crystal & system & theory & remark & E_TS relative to the gas-phase reactant [eV] & transition-state destabilisation relative to the clean surface, both energies referenced to the gas (positive = less stable) [eV] \\
\hline
reaction Ru(CH2CHCHCH2)(PhEt)* → Ru(CH2CHCHCH2)* + PhEt* on Ru(0001) precovered with 7.5 H per nm² & 1.59 nm² cell, PhEt: ethylbenzene & rev-vdW-DF2 & this method missed its lab check on clean surfaces' barriers & -3.18 & 0.09 \\